First-principles data

Within DFT-PBEsol, Tl6SiGeF14 (space group Cmmm) (under 1.5 GPa) is found to have an electron effective mass of 0.48 m₀.

Within DFT-PBE, Sc2AlN3 (space group P-3m1) (uniaxial strain ∥ [0001]: +1.2%) is found to have an electron effective mass of 0.32 m₀.

RbLuAsI (space group R3m) (under 4 GPa) was studied in DFT-PBEsol, where its electron effective mass equals 0.59 m₀.

Ba2CdO3 (space group C2/c) (in the unit cell of Ba2ZnO3) was studied in DFT-PBEsol, where its electron effective mass equals 0.45 m₀.

Na2ZnSiO4 (space group C222_1) was studied in DFT-PBEsol, where its electron effective mass equals 0.42 m₀.

GeSi4 (space group R3m) (+0.75% biaxial strain in the (0001) plane) was studied in DFT-PBE, where its electron effective mass equals 0.26 m₀.

Within DFT-PBEsol, Zr3Si3N8 (space group R3) (under biaxial strain of -4.5% in the (0001) plane) is found to have an electron effective mass of 1.52 m₀.

perovskite TlMnF3 (under uniaxial strain of +2.25% in the [001] direction, other dimensions fixed) was studied in DFT-PBE (remark: doubtful), where its electron effective mass equals 0.51 m₀.

ScGa3O6 (space group Cm) was studied in optB86b-vdW, where its electron effective mass equals 0.29 m₀.

Within AM05, Hf2SnSiO8 (space group I-4m2) is found to have an electron effective mass of 0.55 m₀.

Within DFT (LDA), HgZnPI (space group Pmm2) (under biaxial strain of +1% in the (001) plane) is found to have an electron effective mass of 0.15 m₀.

Within DFT (r2SCAN), Mg3P2 (space group P-3m1) is found to have an electron effective mass of 0.34 m₀.

Within DFT-PBE, NaLaHf2O6 (space group I-42m) (remark: doubtful) is found to have an electron effective mass of 1.44 m₀.

Within DFT-PBEsol, Sr2CaHf3O9 (space group P4/mmm) is found to have an electron effective mass of 0.47 m₀.

Within mBJ, Ga8Te2Se3S3 (space group Cm) (remark: doubtful) is found to have an electron effective mass of 0.39 m₀.

3R-MoS2 (space group R3m) (under biaxial strain of +0.5% in the (0001) plane) was studied in PBE+D3(BJ), where its electron effective mass equals 0.64 m₀. In the lab, MoS2 (P63/mmc) shows an electron mass of 0.85 m_e (approximate, electron-doped surface layer, density of order 1e13 cm-2, ARPES).

Within mBJ, Mg2ZnO3 (space group P-6m2) (+1% biaxial strain in the (0001) plane) is found to have an electron effective mass of 0.44 m₀.

Li2RhAlO4 (space group P-3m1) was studied in AM05, where its electron effective mass equals 0.90 m₀.

Within DFT (r2SCAN), SnSi7C8 (space group Pm) is found to have an electron effective mass of 0.35 m₀.

Cd4Mg3ZnTe8 (space group I-4m2) (under 1.5 GPa) was studied in mBJ, where its electron effective mass equals 0.19 m₀.

CdSnO2 (space group P2_1/m) (under 4 GPa) was studied in optB88-vdW, where its electron effective mass equals 0.37 m₀.

Within DFT-PBE, InAlN2 (space group P3m1) (in the unit cell of ScAlN2) is found to have an electron effective mass of 0.19 m₀.

BAlN2 (space group P-4m2) ((001) plane strained biaxially by -1.5%, remaining dimensions unchanged) was studied in DFT-PBEsol, where its electron effective mass equals 0.43 m₀.

Within DFT (LDA), Ga5ScN6 (space group P3m1) is found to have an electron effective mass of 0.20 m₀.

Within vdW-DF-C09, Mg3CdO4 (space group C2/m) is found to have an electron effective mass of 0.27 m₀.

Within DFT-PBEsol, Sr2CaMoO6 (space group Fm-3m) (under 8 GPa) is found to have an electron effective mass of 0.78 m₀.

GeF2 (space group Pnma) (+0.75% biaxial strain in the (001) plane) was studied in DFT (LDA), where its electron effective mass equals 1.04 m₀.

Ba3Ga3Si2VO14 (space group P321) was studied in DFT-PBE (remark: doubtful), where its electron effective mass equals 1.66 m₀.

Within DFT-PBE, Mg2CdZn5Se8 (space group R3m) ((0001) plane strained biaxially by -3%, remaining dimensions unchanged) is found to have an electron effective mass of 0.11 m₀.

Within DFT-PBEsol, MgCdZn2O4 (space group Ima2) is found to have an electron effective mass of 0.19 m₀.

BaSrZrHfO6 (space group Pmmm) was studied in DFT-PBE, where its electron effective mass equals 0.47 m₀.

Within DFT-PBE, InAl3O6 (space group R3) is found to have an electron effective mass of 0.36 m₀.